Computed values

Calculations on a Si atom (in C6H18N3Si; bonded to 3 N, and to Ru of the surface) of reacted SiH(NMe2)3 (split into C6H18N3Si (on Ru) and H (on Ru)) on bare RuAl(110) (coverage 1.00 per nm²) with RPBE ΔSCF on r2SCAN+rVV10 geometries (remark: its lab check passed, but had no case like this; other products may be lower) yield a core-level Si 2p3/2 binding energy (from the Fermi level, calibrated to one measured line) of 100.49 eV.
Calculations on a shorted capacitor of tetragonal (P4mm) BaTiO3 (001) between Au(001) electrodes (17 cation planes thick, ending in BaO, fcc Au strained to fit the film, abrupt single-domain model, at the interface that the polarization points away from) with r2SCAN+rVV10 (remark: not checked against measurements) yield an areal density of contacts from the film's O to the electrode's Au of 6.4 per nm², a shortest length of contacts from the film's O to the electrode's Au of 2.29 Å, a mean length of contacts from the film's O to the electrode's Au of 2.29 Å, an areal density of contacts from the film's Ba to the electrode's Au of 31.8 per nm², a shortest length of contacts from the film's Ba to the electrode's Au of 3.12 Å and a mean length of contacts from the film's Ba to the electrode's Au of 3.61 Å.
With HSE06, we obtain for Sb_Si in β-Si3N4 (M_tot = 0 μ_B at q = +1, M_tot = 1 μ_B at q = 0) (remark: one charge is never the lowest (negative U); such energies were too low in their lab check) a vertical emission energy if radiative (electron capture at charge +1) of 1.17 eV, a vertical photoionization energy (electron release from charge 0) of 3.66 eV, a vertical emission energy if radiative (hole capture at charge 0) of 2.11 eV and a vertical photoionization energy (hole release from charge +1) of 4.60 eV.
Calculations on N2H4 on Si(100)-(2×1) with each dimer atom capped by a single F (intact molecule, surface coverage 0.85 nm^-2) with r2SCAN+rVV10 yield a deformation energy of the surface of 0.68 eV, a deformation energy of the adsorbate of 0.02 eV, an interaction energy of the deformed adsorbate and surface of -1.52 eV, a nonlocal dispersion term of the adsorption energy of -0.26 eV, a zero-point energy change on adsorption of 0.11 eV and a highest harmonic wavenumber of the adsorbate of 3545 cm-1.
Calculations on an O atom (neighbours Ga at 1.89 Å (which has 5 O), Zn at 1.93 Å (4 O), Zn at 1.95 Å (4 O), Zn at 2.20 Å (5 O)) in low-density a-InGaZnO4 model with ρ = 5.53 g·cm⁻³ (non-defective cell, melt-quench realization 3, spectrum broadened by 1 eV, photon energies calibrated using the experimental ZnO peak) with LAK with a full core hole on r2SCAN geometries (remark: such values missed their lab check; a learned potential made the glass) yield an onset of the O K-edge absorption (where the cross-section reaches 0.25 Mb) of 532.56 eV, a centroid of the O K-edge absorption (over 528 to 548 eV) of 538.81 eV, a peak energy of the O K-edge absorption (1st of 3 peaks) of 534.4 eV, a peak energy of the O K-edge absorption (2nd of 3 peaks) of 538.9 eV and a peak energy of the O K-edge absorption (3rd of 3 peaks) of 542.1 eV.
With PBEsol ΔSCF on r2SCAN+rVV10 geometries, we obtain for an O atom (in ClMoO2; bonded to Mo, and to Ti of the surface; one of 2 alike) of the adsorbed product of the step MoO2Cl2 → MoO2Cl* + Cl* on clean TiN(100) (θ = 0.86 nm⁻²) (remark: not checked against measurements; the product may have lower forms) a core-level O 1s binding-energy shift (relative to O bonded to Mo in gaseous MoO2Cl2, after adding the adsorbate-free surface's work function) of -5.36 eV.
Calculations on the transition state of the gas-phase oxidative addition Ru(PhEt) + CH3OH → RuH(CH3O)(PhEt) (triplet path; PhEt: ethylbenzene) with ωB97X-D3(BJ) yield a magnitude of the imaginary frequency of 1279 cm-1, a total Hirshfeld charge on the first reactant's atoms of 0.16 e and a net spin population on the first reactant's atoms of 1.65.
With RPBE on r2SCAN geometries, we obtain for vacancy-mediated molybdenum diffusion in CoSi2 (Fm-3m, No. 225) (substitutional on the Co site, paired with V_Co) (remark: the same calculation in r2SCAN missed its lab check; a structure wasn't relaxed in its final electronic state; an upper bound) an activation energy of diffusion at a fixed vacancy concentration of 1.43 eV.